We ran r²SCAN on an O atom (neighbours Ga at 1.88 Å (which has 4 O), In at 2.13 Å (5 O), In at 2.23 Å (5 O), In at 2.53 Å (6 O); 1.82 Å from the defect) at an O vacancy (charge +2; the missing O was bonded to 1 In and 2 Ga; nearest metals Ga at 2.1 Å, Ga at 2.2 Å, In at 2.3 Å, Ga at 3.2 Å and In at 3.5 Å) in amorphous indium-gallium oxide (2:1 In:Ga) (remark: such values missed their lab check; a learned potential made the glass) and found that its NQCC C_Q for ¹⁷O is -3.57 MHz and its η$_{Q}$ is 0.81.
We ran HSE06 on r²SCAN geometries on an O atom (bonded to 3 Ga; 2.65 Å from the defect) at an O vacancy (charge 0; the missing O was bonded to 2 Ga and 1 Zn; nearest metals Zn at 1.6 Å, Ga at 1.7 Å, Ga at 2.4 Å, Ga at 3.1 Å and Ga at 3.2 Å) in amorphous gallium-zinc oxide (2:1 Ga:Zn) (remark: such values missed their lab check; a learned potential made the glass) and found that its NQCC C_Q for ¹⁷O is 7.00 MHz.
We ran HSE06 on r²SCAN geometries on an O atom (bonded to 1 In, 1 Ga and 1 Zn at 1.82 to 2.07 Å) in amorphous In-Ga-Zn-O (In:Ga:Zn = 2:3:1) (defect-free, quenched sample 4) (remark: such values missed their lab check; a learned potential made the glass; the sign means little, as η is near 1) and found that its NQCC C_Q for ¹⁷O is -5.70 MHz.
When an O atom (bonded to 3 Ga at 1.87 to 1.90 Å) in amorphous indium-gallium oxide (1:5 In:Ga) (defect-free, quenched sample 7) is calculated with HSE06 on r²SCAN geometries (remark: such values missed their lab check; a learned potential made the glass), the NQCC C_Q for ¹⁷O is 6.79 MHz.
We ran HSE06 on r²SCAN geometries on an O atom (bonded to 4 In at 2.08 to 2.50 Å) in amorphous indium-zinc oxide (5:1 In:Zn) (defect-free, quenched sample 6) (remark: such values missed their lab check; a learned potential made the glass) and found that its NQCC C_Q for ¹⁷O is 3.71 MHz.
We ran HSE06 on r²SCAN geometries on an O atom (bonded to 3 In and 1 Zn; 3.01 Å from the defect) at interstitial H (charge -1; as a hydroxyl; nearest metals In at 2.2 Å, In at 2.5 Å, Zn at 2.5 Å, In at 2.9 Å and Zn at 3.2 Å) in amorphous In-Zn oxide (In:Zn = 2:1) (remark: such values missed their lab check; a learned potential made the glass; it may ionize in a larger cell; metals trap two of the electrons, and in HSE06 such forms are almost never as stable as charge +1) and found that its NQCC C_Q for ¹⁷O is 2.01 MHz.
When an O atom (bonded to 2 Ga and 1 Zn; 3.68 Å from the defect) at an O vacancy (charge +2; the missing O was bonded to 1 Ga and 3 Zn; nearest metals Zn at 2.2 Å, Zn at 2.4 Å, Zn at 2.8 Å, Ga at 2.9 Å and Ga at 3.1 Å) in amorphous gallium-zinc oxide (1:5 Ga:Zn) is calculated with r²SCAN (remark: such values missed their lab check; a learned potential made the glass; includes a lasting rearrangement of the glass), the NQCC C_Q for ¹⁷O is 5.47 MHz and the η$_{Q}$ is 0.68.
We ran r²SCAN on an O atom (bonded to 2 In and 1 Ga at 1.91 to 2.19 Å) in amorphous indium-gallium oxide (1:1 In:Ga) (defect-free, quenched sample 6) (remark: such values missed their lab check; a learned potential made the glass) and found that its NQCC C_Q for ¹⁷O is 3.29 MHz and its η$_{Q}$ is 0.27.
We ran HSE06 on r²SCAN geometries on an O atom (bonded to 2 In, 1 Ga and 1 Zn at 1.91 to 2.24 Å) in amorphous In-Ga-Zn oxide (In:Ga:Zn = 3:2:1) (defect-free, quenched sample 4) (remark: such values missed their lab check; a learned potential made the glass) and found that its NQCC C_Q for ¹⁷O is 3.42 MHz.
When an O atom (bonded to 1 In and 3 Zn; 2.98 Å from the defect) at an O vacancy (charge 0; the missing O was bonded to 1 In and 2 Zn; nearest metals In at 1.2 Å, Zn at 1.8 Å, Zn at 1.8 Å, In at 3.4 Å and Zn at 3.5 Å) in amorphous In-Zn oxide (In:Zn = 1:1) is calculated with LAK on r²SCAN geometries (remark: such values missed their lab check; a learned potential made the glass), the NQCC C_Q for ¹⁷O is -1.03 MHz.
We ran r²SCAN on an O atom (bonded to 2 In and 1 Ga; 3.43 Å from the defect) at an O vacancy with one H 4.1 Å away (charge -1; as H on metal; the missing O was bonded to 2 Ga and 1 Zn; the metals nearest to the vacant site are In at 2.0 Å, In at 2.1 Å, In at 2.4 Å, Ga at 2.8 Å and Ga at 3.5 Å) in InGaZnO$_{4}$ in the amorphous state (remark: such values missed their lab check; a learned potential made the glass; it may ionize in a larger cell; metals trap two of the electrons, and in HSE06 such forms are almost never as stable as charge +1) and found that its NQCC C_Q for ¹⁷O is 5.44 MHz and its η$_{Q}$ is 0.43.
We ran r²SCAN on an O atom (bonded to 1 In and 3 Zn at 1.96 to 2.17 Å) in amorphous indium-zinc oxide (1:2 In:Zn) (defect-free, quenched sample 6) (remark: such values missed their lab check; a learned potential made the glass) and found that its NQCC C_Q for ¹⁷O is -1.18 MHz and its η$_{Q}$ is 0.47.
We ran r²SCAN on an O atom (bonded to 2 Ga and 1 Zn; 3.81 Å from the defect) at two interstitial H from a split H2 (charge 0; as one H on metal and a hydroxyl; the metals nearest to either H are Ga at 1.6 Å, Ga at 2.4 Å, Ga at 2.5 Å, Zn at 2.8 Å and Ga at 3.0 Å) in amorphous gallium-zinc oxide (5:1 Ga:Zn) (remark: such values missed their lab check; a learned potential made the glass) and found that its NQCC C_Q for ¹⁷O is 5.07 MHz and its η$_{Q}$ is 0.46.
When an O atom (bonded to 3 Ga at 1.86 to 1.95 Å) in Ga$_{2}$O$_{3}$ in the amorphous state (defect-free, quenched sample 8) is calculated with r²SCAN (remark: such values missed their lab check; a learned potential made the glass), the NQCC C_Q for ¹⁷O is 6.18 MHz and the η$_{Q}$ is 0.49.
When an O atom (bonded to 1 In and 2 Ga at 1.84 to 2.08 Å) (the higher in coupling of 2 such) in amorphous In-Ga-Zn-O (In:Ga:Zn = 1:4:1) (defect-free, quenched sample 6) is calculated with HSE06 on r²SCAN geometries (remark: such values missed their lab check; a learned potential made the glass), the NQCC C_Q for ¹⁷O is 6.74 MHz.
We ran r²SCAN on an O atom (bonded to 4 Ga at 1.90 to 2.17 Å) in amorphous In-Ga oxide (In:Ga = 1:2) (defect-free, quenched sample 5) (remark: such values missed their lab check; a learned potential made the glass) and found that its NQCC C_Q for ¹⁷O is -3.10 MHz and its η$_{Q}$ is 0.88.
We ran r²SCAN on an O atom (bonded to 2 In and 2 Zn at 1.97 to 2.25 Å) in amorphous indium-zinc oxide (1:5 In:Zn) (defect-free, quenched sample 5) (remark: such values missed their lab check; a learned potential made the glass) and found that its NQCC C_Q for ¹⁷O is 0.93 MHz and its η$_{Q}$ is 0.10.
When an O atom (neighbours Ga at 1.83 Å (which has 4 O), Zn at 1.94 Å (4 O), Zn at 2.01 Å (5 O); 1.5 Å from the defect) at an O vacancy (charge +2; the missing O was bonded to 4 Zn; nearest metals Zn at 1.8 Å, Zn at 2.1 Å, Zn at 2.4 Å, Zn at 2.5 Å and Ga at 3.0 Å) in amorphous gallium-zinc oxide (1:1 Ga:Zn) is calculated with LAK on r²SCAN geometries (remark: such values missed their lab check; a learned potential made the glass), the NQCC C_Q for ¹⁷O is 5.02 MHz and the η$_{Q}$ is 0.56.